DFT results

Calculations on BaCu₂Se₂ [Pnma] ((001) in-plane biaxial strain of +1.5%) with r2SCAN meta-GGA yield a median optical transition energy of 4.256 eV, a ΔE vs. the undeformed cell of 3.218 meV atom⁻¹ and a mean biaxial stress (tension positive) of 1.580 GPa. With rVV10, we obtain for ZrSn3SSe7 [P3m1] a heat of formation of -0.57 eV per atom. With HSE06 hybrid DFT, we obtain for VAu2 [Cmcm] (-4.5% uniaxial strain along [100], other dimensions held) (remark: doubtful) a magnetic moment per atom of 0.00 Bohr magnetons per atom. Calculations on CsZnP [P-6m2] (-2.4% uniaxial strain along [1-100]) with vdW-DF2 yield a directionally averaged hole effective mass (harmonic mean) of 0.221 m0, a ΔE vs. the undeformed cell of 3.954 meV atom⁻¹ and a uniaxial stress (+ tensile, − compressive) of -1.749 GPa. With PET-OMat-S (machine-learned potential), we obtain for Al5PtCo2 [I4/mmm] a V/N of 13.4 Å³/atom. Calculations on LuCu2As2 [P-3m1] with r2SCAN meta-GGA yield a heat of formation of -0.68 eV per atom. Calculations on FrKNaAuTe2 [P3m1] with PET-MAD-S 1.6 (machine-learned potential) (remark: without LO-TO splitting) yield a top zone-centre optical mode of 242 cm^-1. With r2SCAN meta-GGA, we obtain for ordered In₀.₅Ga₀.₅Cl₃ [C2] (remark: doubtful: it includes the strain energy of another functional's geometry) a heat of formation of -1.32 eV per atom. Calculations on NaLaHf₂O₆ [R3] with SevenNet-0+D3(BJ) (machine-learned potential) yield a C11 of 274.1 GPa, a C12 of 125.9 GPa, a C13 of 93.21 GPa, a C33 of 179.6 GPa and a C44 of -93.33 GPa. Calculations on Ba₂FePbF₆ [P4/mmm] (cell parameters taken from Ba₂FePbO₆) with HSE06 hybrid DFT yield a largest local magnetic moment (spin contribution) of 2.910 μB. With DFT (PBEsol), we obtain for Mn₇Fe₂O₆ [C2/m] a magnetic moment per atom of 1.45 Bohr magnetons per atom. With r2SCAN+rVV10, we obtain for Mn₂RhN [P-6m2] (remark: doubtful: a missing or small moment may come from starting with too little spin, or none) an average DOS within approximately ±0.2 eV of the Fermi level of 1.127 states/eV per atom and a mean magnitude of the group velocity on the Fermi surface of 2.748 10⁵ m/s.